A Ge_Si-Mg_Si pair in 4H-CSi (hk configuration on Si sites, total magnetic moment 1 μ_B for q = -1 and 0 μ_B for q = -2) was studied in HISS (remark: the pair isn't bound at some charges; such barriers missed their lab check, and real ones can be far lower), where its E_b,n (classical, CC diagram, q = -1 before capture) equals 1.39 eV, its Marcus electron-capture barrier, q = -1 equals 1.61 eV and its Marcus-theory energy barrier to hole capture, initial charge -2 equals 0.56 eV. Within HSE06, a Ge_Al-Mg_Al pair in w-AlN (lowest formation energy configuration for each q) (remark: its two charges lie on unlike sites or axes; not checked against measurements) is found to have a transition level ε(+/0) measured from the VBM of 0.23 eV, a pressure dependence of the (+1/0) level above E_V, d(E_T − E_V)/dP of -5 meV/GPa and a pressure derivative of the (+1/0) level depth below the conduction-band minimum of 48 meV/GPa. Within r²SCAN+rVV10, a Si atom (in C5H16NSi, which has no bond to the surface; bonded to 3 C and N) of reacted SiMe3(NMe2) (turned into C5H16NSi (with H from the slab, with no bond to the surface)) on (3OH + H2O)/GaN(0001) with one adsorbate on each top-layer Ga (0.95 nm⁻² coverage) (remark: the slab has an unscreened polarization field; the surface is metastable, as it has a lower form; other products may be lower) is found to have a distance from Si to its nearest bonded C neighbour of 1.85 Å, a longest Si–C bond length of 1.87 Å, an internuclear distance of the silicon-nitrogen bond of 1.85 Å and a height above the topmost non-hydrogen atom of the adsorbate-free surface of 3.4 Å. the polar Pca2₁ phase of Hf0.75Zr0.25O2 with 12.5 cat.% Y and compensating vacancies on 3.12% of O sites (stress-free boundary conditions, one quasirandom Hf21Zr7Y4O62 simulation cell, whole-cell polarization switching that swaps polar and spacer layers) was studied in HSE06 on r²SCAN+rVV10 geometries, where its theoretical band gap E_g (at the transition state) equals 5.40 eV. Within HSE06, O-deficient site (V_O) with added F close to the a-La2O3/a-SiO2 interface (a-La2O3 side of interface 1, d = 1.8 Å) (remark: one site in one model; a lower electronic state wasn't relaxed; not checked against measurements) is found to have a binding energy (positive if bound) relative to interstitial F 5.2 Å into the amorphous La2O3, Fermi level at the CBM of amorphous La2O3 of 0.19 eV. Within r²SCAN on HSE06 geometries, a Mg_Hf-v_O pair in o-HfO2 (Pca21, No. 29) (charge -1, spin 1/2, on the O site with 3 Hf at a mean 2.10 Å, about C1 symmetry, nucleus: Mg with 6 O at 2.10 to 2.47 Å, part of the defect, 3.95 Å from the atom with the most spin) (remark: the electron may be partly the host's own) is found to have a magnesium-25 quadrupole coupling constant eQV_zz/h of -7.48 MHz and a spin density integrated over the atom's Voronoi cell of 0.122 electrons. Interstitial Br in hexagonal La2O3 (P-3m1) (in the lowest form on its migration path) was studied in r2SCAN (remark: not checked against measurements), where its V_rel (q = +1, E_F = VBM) equals 37.6 Å³ and its V_rel (q = +1, E_F = CBM) equals 37.9 Å³. Within ωB97M-V/C-PCM//B3LYP-D4, the aqueous cleavage of the Ge-O bond of Ge(GeH3)3-OH (a cluster model of germanium) by F⁻ (3 extra explicit H2O, [etchant] = 1 M, associative pathway) (remark: this method missed its lab check; rough, as its top isn't a saddle) is found to have a common logarithm of the transition-state theory (TST) rate per bond per second in 1 molar etchant at 25 °C of -0.3.